First-principles data

At the LDA level, Bi substituting for S in Ag4SSe (Amm2) (1 in 4) (remark: doubtful: it includes the strain energy of another functional's geometry) shows a substitution energy of 1.2 eV. According to PBEsol, RuNiGe4 (R-3m) has a density of states within about 0.2 eV of the Fermi energy of 0.478 states/eV per atom. According to PET-OMAD-S (machine-learned potential), the (10-10) surface of WN (P63mc) (10.0 Å film) has an E_surf of 1.3 J/m^2. At the PBEsol level, a neutral zirconium antisite on the aluminum site (Zr_Al) in AlCZr2 MAX phase (P63/mmc, hexagonal) (32-atom supercell) shows an average displacement of first-nearest-neighbor atoms away from the defect site of 0.014 angstrom and a maximum host-atom displacement of 0.086 angstrom. At the HSE06@PBE level, a nitrogen dopant on an oxygen site (N_O) in tetragonal O2Zr (doped with 12.5% nitrogen) shows a calculated energy of the lowest unoccupied state relative to the highest occupied state of 2.059 eV, a cell spin magnetic moment of 1 μB and a maximum local spin moment of 0.270 μB. At the PBEsol level, SiGe3O8 (P3m1) shows an E_form of -1.8 eV/atom. According to PBE, NbPS (Immm, orthorhombic) has a density of states within about 0.2 eV of the Fermi energy of 0.587 states/eV per atom. At the r2SCAN level, a neutral vacancy on the vanadium sublattice (v_V) in AlB2-type B2V (P6/mmm, hexagonal) (24-atom supercell) shows a density of states within about 0.4 eV of the Fermi energy of 0.306 states/eV per atom. At the PBEsol level, Ta substituting for Ti (site 2 of 2) in HfZrTi2O8 (P2) (1 in 4) shows a cell spin magnetic moment of 0.999 μB and a maximum local spin moment of 0.297 μB. At the PBE level, a (100)-oriented slab of AlGe2SnY2 (approximately 10 Å thick, indexed in the ordered unit cell, with La on the outermost Y sites) shows a nearest-neighbor distance averaged over all atoms of 2.897 angstrom, a thickness excluding van der Waals radii of 8.909 angstrom and a distance from a substituent to the closest unsubstituted atom of the slab of 2.973 angstrom. At the LDA level, a boron dopant on a silicon site (B_Si) (site 1 of 5) in C6Si5Sn (P3m1, trigonal) (1 in every 15 substituted) (remark: doubtful: it includes the strain energy of another functional's geometry) shows a substitution energy of 2.0 eV. According to PBE, a CHfNNb(11-20) slab (R3m, rhombohedral) (4.8 Å slab) has a work function of 3.7 eV. At the PET-OMat-S (machine-learned potential) level, a neutral nitrogen interstitial defect (N_i) in Ag5O6Pb2 (P-31m, trigonal) (26-atom supercell, elemental reference states) shows a formation energy E_f of 2.5 eV. At the PBE level, an eta2-AlCu(1 0 0) slab (11.0 Å slab) shows a nearest-neighbor distance averaged over all atoms of 2.473 angstrom, a slab thickness between the outermost nuclei of 9.713 angstrom and a shortest interatomic distance d_min of 2.353 angstrom. According to LDA, a neutral O interstitial in In2O3 (Pbca) (40-atom cell) has a calculated largest energy gap near the Fermi level of 0.469 eV and a calculated energy of the lowest unoccupied state relative to the highest occupied state of 0.469 eV. When undoped In2O3 (Ia-3) is measured, the band gap is 2.7 eV. According to PBE, an ordered Hf0.5Zr0.5O2(1 0 0) slab (Cmmm, orthorhombic) (13.7 Å slab) has an EA of 3.7 eV. According to PBE, an Al2CS(11-20) slab (R-3m, rhombohedral) (9.6 Å slab) has an EA of 4.6 eV. According to r2SCAN+D3(BJ), MoSSe (Pnma, orthorhombic) has a volume of 19 Å³/atom. According to GFN1-xTB (tight binding), Ge7Pb (P3m1, trigonal) has a density of states within about 0.4 eV of the Fermi energy of 0.138 states/eV per atom. At the PET-MAD-S 1.6 (machine-learned potential) level, a cesium dopant on a potassium site (Cs_K) in B2K3Nb3O12 (P31m, trigonal) (1 in every 6 substituted) shows a substitution energy of 0.4 eV. According to PBE, a neutral vacancy on the thallium sublattice (V_Tl) in As2S6SnTl2 (P-3, trigonal) (33-atom supercell, elemental reference states) has a formation energy E_f of 1.6 eV. According to rev-vdW-DF2, ClInMnP (R3m, rhombohedral) has a volume of 20 Å³/atom. According to r2SCAN, AlGaIn2S6 (R3, rhombohedral) has a volume of 20 Å³/atom. According to PBEsol, a neutral Ga interstitial in Ga2S2Te (I41md) (30-atom cell, from the pure elements) has a formation energy E_f of 1.8 eV. At the HSE06 level, InO3Sc (R-3, rhombohedral) shows a calculated band gap of 5.1 eV. At the LDA level, a silicon dopant on an aluminum site (Si_Al) (next to 4 Ag and 8 Al) in AgAl3 (P4/mmm, tetragonal) (16.7% Si-doped, under -1% (001) epitaxial strain) shows a density of states within about 0.4 eV of the Fermi energy of 0.363 states/eV per atom. According to MS2, Cs2PbSnBr2Cl4 (I4/mmm) (remark: doubtful: it includes the strain energy of another functional's geometry) has an E_form of -1.5 eV/atom. According to PBE, As2Ga8N5P (Imm2, orthorhombic) has a density of states within about 0.4 eV of the Fermi energy of 0.089 states/eV per atom. At the LDA level, a two-dimensional crystal of ordered Zr0.5Ti0.5Te2 (P2/m, monoclinic) (thickness of 3 layers) shows a calculated band gap of 0.0 eV. At the PBEsol level, TiSiO4 (Cmmm) (remark: doubtful) shows a ⟨ε_∞⟩ of 5.865. At the r2SCAN+rVV10 level, a marcasite-type NiSb2(0 0 1) slab (7.8 Å slab) shows a density of states within about 0.2 eV of the Fermi energy of 0.544 states/eV per atom. According to HSE06@PBE, Na2ZnSnO4 (C2/m) has a calculated band gap of 3.5 eV.